Computed values

r²SCAN+rVV10 predicts that wurtzite ZnO with Sc on 8.33% of the cation sites and compensating vacancies on 4.17% of the cation sites (stress-free, one quasi-random Zn42Sc4O48 cell) has a mean Bader charge on Zn atoms of 1.29 e, a mean Bader charge on Sc atoms of 2.04 e and a mean Bader charge on O atoms of -1.30 e. r²SCAN+rVV10 predicts that ZnS with 16.7% cation-site Cd doping in the layered-hexagonal (h-BN-type) phase, layers held planar (cell and ions relaxed to zero stress, single Zn₄₀Cd₈S₄₈ SQS cell) has a mean Bader charge on Zn atoms of 1.00 e, a mean Bader charge on Cd atoms of 0.98 e and a mean Bader charge on S atoms of -1.00 e. r²SCAN+rVV10 gives ZnO in the flat-layer P6_3/mmc-type hexagonal structure (planarity imposed), with Li on 25% and In on 25% of cation sites (cell and ions relaxed to zero stress, single Zn₂₄Li₁₂In₁₂O₄₈ SQS cell) a mean Bader charge on Zn atoms of 1.29 e, a mean Bader charge on Li atoms of 0.90 e, a mean Bader charge on In atoms of 1.86 e and a mean Bader charge on O atoms of -1.34 e. r²SCAN+rVV10 gives layered hexagonal (held flat) ZnO with Na on 4.17% of the cation sites and Al on 4.17% of the cation sites (stress-free, one quasi-random Zn44Na2Al2O48 cell) a mean Bader charge on Zn atoms of 1.31 e, a mean Bader charge on Na atoms of 0.85 e, a mean Bader charge on Al atoms of 2.58 e and a mean Bader charge on O atoms of -1.34 e. r²SCAN+rVV10 predicts that wurtzite ZnO with Al on 4.17% of the cation sites and compensating vacancies on 2.08% of the cation sites (stress-free, one quasi-random Zn45Al2O48 cell) has a mean Bader charge on Zn atoms of 1.29 e, a mean Bader charge on Al atoms of 2.56 e and a mean Bader charge on O atoms of -1.32 e.